## orthorhombic HfP$_{2}$ (space group Pnma), (210)-oriented surface
DFT (r2SCAN) results
surface formation energy: 1.18 J m-2

## trigonal TiH$_{2}$P$_{2}$O$_{6}$ (space group P-3m1)
r2SCAN+rVV10 results
heat of formation: -2.18 eV per atom

## trigonal ScCuS$_{2}$ (space group P3m1), no spin
r2SCAN+rVV10 results
crystal density: 4.00 g/cc
cohesive energy: 5.13 eV per atom

## orthorhombic Pt$_{2}$SrBa (space group Pmmn), (001)-oriented surface
r2SCAN+rVV10 results
surface formation energy: 0.52 J m-2

## Al with 0.09% Y, 120 nm grains and Σ5(310) boundaries
PBE segregation energy in McLean's isotherm results
in-grain solute concentration c$_{g}$: 0.000 at%

## monoclinic Cu$_{4}$K$_{3}$Se$_{4}$ (space group P2/m)
DFT-PBE results
crystal density: 4.18 g/cc
energy relative to competing phases: -15 meV/atom
cohesive energy: 3.10 eV per atom
total DOS at the Fermi energy: 0.19 per eV per atom

## NbPt (space group Cmcm)
DFT-PBE results
crystal density: 14.16 g/cc
energy relative to competing phases: 95 meV/atom
cohesive energy: 6.82 eV per atom
total DOS at the Fermi energy: 1.08 per eV per atom

## rhombohedral Pd$_{3}$Ra (space group R-3m)
DFT (r2SCAN) results
remark: the magnetic order is undecided
net spin moment: 0.08 μB/atom

## MoSe2: monolayer MoSe2 with 1 C, 1 O and 1 H added, and 1 Se removed, structure 3e0b6e
Our DFT code (PBEsol) results
energy relative to the starting structure: 0.67 eV

## delafossite AlCuO$_{2}$ (space group R-3m)
hybrid DFT (HSE06) results
theoretical minimum direct band gap: 4.00 eV
crystal density: 5.11 g/cc
energy relative to competing phases: -35 meV/atom
observed: density 5.104 g/cm³ (rhombohedral, X-ray)

## Si grown at 1200 °C and doped with Al to 10^18 cm⁻³
VASP (PBEsol with hybrid band edges) results
remark: in holes, at the solubility limit
log10 of the doping limit per cubic centimeter: 19.59

## orthorhombic PtNa$_{2}$O$_{2}$ (space group Immm), ion: Na, by: vacancy, directions: 1
r2SCAN (on a learned potential's structures, which DFT didn't relax again where its forces were small, with any size correction from that potential's own relaxations) results
migration barrier for vacancy-mediated Na diffusion: 0.35 eV

## hexagonal CuSe (space group P-6m2)
DFT (r2SCAN) results
crystal density: 5.95 g/cc
energy relative to competing phases: 8 meV/atom
cohesive energy: 3.39 eV per atom
total DOS at the Fermi energy: 0.29 per eV per atom
observed: CuSe (P63/mmc): cohesive energy 603 kJ/mol (heats of formation); CuSe (klockmannite, P63/mmc): density 5.99 g/cm³ (natural mineral)

## monoclinic NeAs$_{4}$XeO$_{6}$ (space group Cm)
vdW-DF3-opt2 results
volume: 20.2 A^3/atom

## orthorhombic CuBa$_{2}$O$_{2}$I (space group Pmmn)
hybrid DFT (HSE06) results
theoretical minimum direct band gap: 3.57 eV

## Cs3MgH5 (space group P4/mmm)
PET-MAD, harmonic (on a structure that the potential relaxed and DFT didn't) results
wavenumber of the lowest-lying q = 0 optical phonon computed with an ML potential (negative for an unstable mode): 30 cm-1
maximum phonon frequency at Γ from a machine-learned interatomic potential (no NAC): 1068 cm-1
minimum phonon frequency over cell-doubling q-points with a machine-learned interatomic potential (negative values denote imaginary frequencies): 19 cm-1
most negative phonon frequency (MLIP, 0 if no imaginary modes): 0 cm-1
highest phonon wavenumber calculated with a machine-learning force field: 1115 cm-1
average phonon frequency from a machine-learning interatomic potential: 441 cm-1

## tetragonal ThHgTe$_{4}$ (space group P4/nbm), face: (0 0 1)
r2SCAN+rVV10 results
{001} Wulff area fraction: 31 %

## tetragonal BaNaSb (space group P4/nmm)
DFT (r2SCAN) results
net spin moment: 0.00 μB/atom

## hexagonal Sn$_{2}$Cu$_{4}$ZrSc (space group P-6m2)
DFT-PBE results
heat of formation: -0.34 eV per atom

## orthorhombic In$_{2}$Rh (space group Fddd)
DFT (r2SCAN) results
net spin moment: 0.00 μB/atom

## trigonal Co$_{2}$BiKO$_{6}$ (space group P-31m), no spin
DFT (r2SCAN) results
crystal density: 5.02 g/cc
cohesive energy: 4.22 eV per atom

## holmium aluminum carbide (HoAl3C3) (space group P63/mmc)
DFT (r2SCAN) results
remark: 4f moments left out
net spin moment: 0.00 μB/atom

## hexagonal SnIrTb (space group P-62m)
DFT (r2SCAN) results
crystal density: 12.31 g/cc
energy relative to competing phases: -70 meV/atom
total DOS at the Fermi energy: 0.76 per eV per atom

## cubic SnCuSc (space group F-43m)
B3LYP results
volume: 20.6 A^3/atom